Computed values

1T-Ta2CS2 (P-3m1)
functional: r2SCAN+rVV10
plasma frequency: 4.17 eV
rms Fermi velocity: 6.45 ×10⁵ m/s
resistivity times mean free path: 19.7 ×10⁻¹⁶ Ω m²
lowest plasma frequency: 1.03 eV
highest plasma frequency: 5.05 eV
resistivity times mean free path along best axis: 13.5 ×10⁻¹⁶ Ω m²